Simulation summary

InGaZnO4 (amorphous, 6.9 surface OH per nm²), surface O atom (bonded to Zn and Ga, and to C of the adsorbate; 0.5 Å below the adsorbate-free surface's top heavy atom) beside intact adsorbed CO2, coverage 0.86 per nm² by r2SCAN+rVV10 (remark: one small patch, and a learned potential made the glass; the surface is metastable, as it has a lower form; at best metastable, as a reacted form is lower; a bond of the surface opens) => bond distance R(O–Zn) 1.94 angstrom, bond distance R(O–Ga) 2.04 angstrom, O–C(ads) bond length 1.38 angstrom